{"compound": "CsTlHg₂F₈", "space_group": "P2/m", "method": "r2SCAN with spin–orbit coupling", "VB spin splitting [meV]": 0.00, "valence-band linear Rashba/Dresselhaus spin-splitting coefficient [eV Å]": 0.00, "spin splitting of the conduction band [meV]": 0.00, "CB spin-splitting coefficient α [eV Å]": 0.00}
{"compound": "Tl4Br3F2", "space_group": "C2/m", "method": "r2SCAN+rVV10", "real part ε_1 of the complex permittivity for 633 nm light": 2.4, "imaginary relative permittivity (2nk) at 633 nm": 2.7}
{"compound": "Rb₂K(CO₃)₂", "space_group": "C2/m", "method": "HSE06", "calculated smallest direct band-gap energy E_g,dir [eV]": 0.25}
{"compound": "SrCaZnF6", "space_group": "P-31c", "method": "r²SCAN", "mean atomic volume [Å3/atom]": 15.5}
{"compound": "Y₂Au₄CdIn", "space_group": "P4/mmm", "method": "r²SCAN", "mean atomic volume [Å3/atom]": 20.9}
{"compound": "LaYInGa", "space_group": "F-43m", "method": "r²SCAN", "CIELAB lightness L*": 83, "CIE 1976 a* coordinate": 0.00, "b* coordinate in CIELAB colour space": 0.00, "CIELAB chroma": 1}
{"compound": "AgGe₂BO₆", "space_group": "C2/c", "method": "r²SCAN", "C11 [GPa]": 114, "C12 [GPa]": 43.9, "C13 [GPa]": 62.1, "C22 [GPa]": 85.3, "C23 [GPa]": 73.2, "C33 [GPa]": 198}
{"compound": "RbMnCoAs₂", "space_group": "I4̄m2", "method": "r²SCAN", "net magnetic moment μ [μ_B/atom]": 0.22}
{"compound": "TaNiIr", "space_group": "Cmcm", "method": "r²SCAN", "interband ε_2 at 0.5 eV": 79, "interband ε_2 at 0.75 eV": 48, "interband ε_2 at 1 eV": 37, "interband ε_2 at 1.25 eV": 28, "interband ε_2 at 1.5 eV": 25, "interband ε_2 at 2 eV": 21}
{"compound": "CsBa2NpO5", "space_group": "Immm", "method": "r2SCAN+U", "mean Bader effective charge Q_B of Cs [e]": 0.83, "mean Bader effective charge Q_B of Ba [e]": 1.54, "mean Bader effective charge Q_B of Np [e]": 2.62, "mean Bader effective charge Q_B of O [e]": -1.30}
{"compound": "La₂ZnSnBi₃", "space_group": "P4̄m2", "method": "r2SCAN+rVV10", "mean Bader effective charge Q_B of La [e]": 1.45, "mean Bader effective charge Q_B of Zn [e]": -0.05, "mean Bader effective charge Q_B of Sn [e]": -0.42, "mean Bader effective charge Q_B of Bi [e]": -0.81}
{"compound": "Sr6Bi2O11", "space_group": "P1", "method": "r²SCAN", "shear modulus [GPa]": 42.2, "elastic modulus [GPa]": 109, "Poisson's ratio (μ)": 0.29, "theoretical density [g/cm³]": 6.00, "bulk modulus −V(∂P/∂V) [GPa]": 87.0, "Ranganathan–Ostoja-Starzewski anisotropy index": 0.17}
{"compound": "CaVB₄", "space_group": "P6/mmm", "method": "r²SCAN", "modulus of the vanadium nuclear quadrupole coupling e²Qq/h [MHz]": 1.16, "highest nuclear quadrupole resonance frequency of vanadium [MHz]": 0.247, "electric field gradient V_zz at B [×10²¹ V/m²]": 0.50, "(V_xx − V_yy)/V_zz at the B site": 0.01, "modulus of the boron nuclear quadrupole coupling e²Qq/h [MHz]": 0.492, "highest nuclear quadrupole resonance frequency of boron [MHz]": 0.246}
{"compound": "CsZnPdF₅", "space_group": "Imma", "method": "r²SCAN", "mean Cs Bader volume [Å³]": 34.6, "mean Zn Bader volume [Å³]": 8.5, "mean Pd Bader volume [Å³]": 17.5, "mean F Bader volume [Å³]": 14.0}
{"compound": "RbNaInBr₃", "space_group": "P2₁/m", "method": "r2SCAN+rVV10", "m_h* (∥ b) [m₀]": 6.2, "hole effective mass at 5 degrees from the direction perpendicular to the bc plane [m₀]": 19}
{"compound": "CdBi₂", "space_group": "I4₁22", "method": "r2SCAN+rVV10", "remark": "metallic, and in good metals electrons carry most of the heat", "bulk/shear modulus ratio": 3.93, "longitudinal elastic wave velocity (v_l) [km/s]": 2.24, "speed of sound (transverse waves) [km/s]": 0.98, "mean sound velocity v_m [km/s]": 1.10, "T_D [K]": 101, "minimum phonon thermal conductivity [W/mK]": 0.22}